MoSi2-type FeAl2 (I4/mmm) by PBEsol+DMFT → long-time d-shell moment in the paramagnet (maximum over sites) 0.068 μB, largest unscreened (instantaneous) d-shell local moment 1.587 μB, mass enhancement factor 1.308
cubic KTaO3, +1.8% shear, axes [001] and [110] by LDA → calculated band gap Eg 2.03 eV; vs experiment: KTaO3 (Pm-3m): band gap 3.5 eV (n-type)
Cu1 Gd1 O2 (P63/mmc, No. 194) by MACE-MPA-0 (machine-learned potential) → volume 16.4 Å3/atom
Br1 N1 Ti1 (R-3m, No. 166), -3% strain along [11-20], no Poisson relaxation by r2SCAN+D3(BJ) → lowest ω_opt(Γ) (< 0 if imaginary) 83.94 cm-1
Ca1 In1 Mg1 (P4/nmm, No. 129), 4 GPa by HSE06 → calculated band gap Eg 0.00 eV
Ga1 La1 Pd1 (P-6m2, No. 187) by MACE-MPA-0 (machine-learned potential) → bulk elastic modulus 66 GPa
InBN2 (P-4m2), +1.5% biaxial strain in the (110) plane by PBEsol+D3 → strain energy 4.675 meV atom⁻¹, average in-plane stress (tensile positive) 5.228 GPa
Sr2IrPtN2 (Pmmm) by MS-B86bl → volume 19.0 Å3/atom
In2 O8 P1 W1 (Cmmm, No. 65) by PBEsol → formation energy from the elements -1.77 eV per atom
Ba1 Ni3 (R-3m, No. 166) by r2SCAN → D(E) averaged from about 0.2 eV below to about 0.2 eV above EF 0.813 states/eV per atom, ⟨vF⟩ 3.167 10⁵ m/s
Mg3SnS4 (P4/mmm) by LDA → volume 19.2 Å3/atom
Rb1 Rh1 S2 (R3m, No. 160) by PET-MAD-S 1.6+D3(BJ) (machine-learned potential) → polycrystalline shear modulus in the Voigt-Reuss-Hill approximation 37.82 GPa, E_VRH 96.41 GPa, c11 130.3 GPa, c12 52.78 GPa, c13 40.87 GPa, c33 114.8 GPa
Mo2 N3 V1 (R32, No. 155) by OFR2 → formation energy from the elements -0.87 eV per atom
C6 Nb3 Ta2 Ti1 (P3m1, No. 156) by SCAN → D(E) averaged from about 0.4 eV below to about 0.4 eV above EF 0.323 states/eV per atom
Hf1 Sb1 Zn2 (I-4m2, No. 119) by PBEsol → D(E) averaged from about 0.2 eV below to about 0.2 eV above EF 0.342 states/eV per atom, ⟨vF⟩ 5.736 10⁵ m/s, polycrystalline shear modulus in the Voigt-Reuss-Hill approximation 64.03 GPa, E_VRH 160.1 GPa, c11 159.7 GPa, c12 97.95 GPa
Gd2 Ge1 Ni2 Si5 (Amm2, No. 38) by PET-OMat-S (machine-learned potential) (remark: without LO-TO splitting) → highest-frequency Γ mode without LO–TO splitting 379 cm-1
In7 Sn2 (P-31m, No. 162), +0.8% (11-20) biaxial strain by OFR2 (remark: doubtful) → D(E) averaged from about 0.2 eV below to about 0.2 eV above EF 0.449 states/eV per atom
Cl6 Hg1 Na2 Pb1 (R3, No. 146) by PET-MAD-S 1.6 (machine-learned potential) → polycrystalline shear modulus in the Voigt-Reuss-Hill approximation 7.58 GPa, E_VRH 20.81 GPa, c11 37.80 GPa, c12 23.42 GPa, c13 21.75 GPa, c33 35.64 GPa
Ag1 Cu1 S4 Tl2 (I-42m, No. 121) by PBEsol → c44 26.41 GPa, Voigt-Reuss-Hill Poisson ratio ν_VRH 0.368, longitudinal wave velocity of the polycrystalline aggregate 3.690 km s⁻¹, transverse elastic wave velocity in the polycrystal 1.685 km s⁻¹, Debye characteristic temperature from elastic data 198.0 K
Ge2 Ni2 Pd1 V1 (P4mm, No. 99) by r2SCAN+SOC → calculated band gap Eg 0.00 eV
Hf1 Ni4 Si4 Ta1 (Cmmm, No. 65) by WC → calculated band gap Eg 0.00 eV
Hf1 O4 Zr1 (Pmmn, No. 59) by PBEsol → longest Hf bond length in the first coordination shell 2.065 Å
SrAu2ZnAl2 (C2/m) by PBEsol → volume 20.4 Å3/atom
Ag1 Li1 Te2 Zn1 (P3m1, No. 156) by r2SCAN → lowest ω_opt(Γ) (< 0 if imaginary) 34.40 cm-1